DFT results

crystal & system & method & remark & C 1s core-level shift (CLS) vs. C bonded to 3 H and N in gas-phase TEMAH, averaged over 4 such atoms [eV] \\
\hline
α-cristobalite SiO2(101) with 4.9 single silanols per nm² & C atom (in C6H19HfN4; bonded to 3 H and N; one of 2 alike) of the adsorbed product of the step O-Hf(NEtMe)3* + N2H4 → O-Hf(NEtMe)2(NHNH2)* + HNEtMe (earlier: Hf(NEtMe)4 binds at O-H and loses NEtMe as HNEtMe), coverage 0.61 per nm² & PBEsol ΔSCF on r2SCAN+rVV10 geometries & not checked against measurements; the product may have lower forms & 0.09 \\